DFT results

cadmium lead sulfide CdPb5S6 (C2/m, no. 12) by DFT (r2SCAN) => transverse elastic wave velocity in the polycrystal 1.952 km s⁻¹, θD from elastic constants 219.8 K
Pb8S2Te5Se (P2/m) by PET-OMAD-S (machine-learned potential) => transverse elastic wave velocity in the polycrystal 1.585 km s⁻¹, θD from elastic constants 168.2 K